Compound	Symmetry	System	Functional	Remark	Result
beryllium sulfide	P42/mnm	uniaxial [001] strain of +1%	PBEsol	-	energy relative to the unstrained cell 0.675 meV/atom; uniaxial stress, positive in tension 1.609 GPa
InAl3AsSb3	Cm	-	TASK	-	mean electron mass 0.23 electron masses
AgZnGaSe3	Cm	-	r²SCAN+D4	doubtful: it includes the strain energy of another functional's geometry	energy of formation -0.61 eV per atom
KRbSiF2Cl4	Cm	-	PBEsol	-	mean electronic relative permittivity 2.479; long-wavelength refractive index (mean over directions) 1.574